[HSE06 on r²SCAN geometries] InGaZnO4 with an amorphous structure, Ga atom (bonded to 5 O; to 6 O without the defect; 2.75 Å from the defect) at interstitial H (charge -1; as a hydroxyl; nearest metals Ga at 2.2 Å, Zn at 2.3 Å, Ga at 2.7 Å, Ga at 2.7 Å and In at 3.0 Å) (remark: such values missed their lab check; a learned potential made the glass; metals trap two of the electrons, and in HSE06 such forms are almost never as stable as charge +1): quadrupole coupling C_Q of ⁷¹Ga = 15.7 MHz
[DFT-r2SCAN] Ga2O3 with an amorphous structure, Ga atom (bonded to 5 O; 3.44 Å from the defect) at interstitial H (charge -1; as H on metal; nearest metals Ga at 1.5 Å, Ga at 1.9 Å, Ga at 2.9 Å, Ga at 3.2 Å and Ga at 3.3 Å) (remark: such values missed their lab check; a learned potential made the glass; usually not the lowest form at this charge): quadrupole coupling C_Q of ⁷¹Ga = 10.7 MHz, field-gradient asymmetry η = 0.74
[HSE06 on r²SCAN geometries] amorphous In-Ga-Zn-O (In:Ga:Zn = 1:3:2), Ga atom (bonded to 4 O; 3.71 Å from the defect) at interstitial H (charge +1; as a hydroxyl; nearest metals Ga at 2.4 Å, Zn at 2.5 Å, Zn at 2.8 Å, Zn at 2.9 Å and Zn at 2.9 Å) (remark: such values missed their lab check; a learned potential made the glass): quadrupole coupling C_Q of ⁷¹Ga = -11.7 MHz